Computed values

| formula | symmetry | functional | remark | result |
|---|---|---|---|---|
| hexagonal BaCuSb | P6<sub>3</sub>/mmc, #194 | HSE06 + spin-orbit coupling | - | undoped Seebeck coefficient with scattering by density of states (300 K) 76 μV/K; undoped Seebeck coefficient with scattering by density of states (600 K) 68 μV/K; undoped Seebeck coefficient with scattering by density of states (900 K) 60 μV/K |
| cubic Cd<sub>4</sub>Te<sub>3</sub>Se | P-43m, #215 | r²SCAN + spin-orbit coupling | The undoped crystal's own electrons and holes change the coefficient by 10 μV/K or more up to 10¹⁸ per cm³ at 900 K, and the second set's often at heavier doping and lower temperature too. Those values hang on the gap, and on giving electrons and holes the same relaxation time. r2SCAN usually makes a gap too narrow. HSE06 gives these bands a gap of 1.17 eV | undoped Seebeck coefficient with scattering by density of states (600 K) -689 μV/K; undoped Seebeck coefficient with scattering by density of states (900 K) -455 μV/K |
| orthorhombic Rb<sub>2</sub>TeSe<sub>2</sub> | Cmc2<sub>1</sub>, #36 | HSE06 + spin-orbit coupling | - | undoped Seebeck coefficient with scattering by density of states (900 K) -776 μV/K |
| tetragonal argentic oxide | - | HSE06 + spin-orbit coupling | - | undoped Seebeck coefficient with scattering by density of states (600 K) -347 μV/K; undoped Seebeck coefficient with scattering by density of states (900 K) -256 μV/K |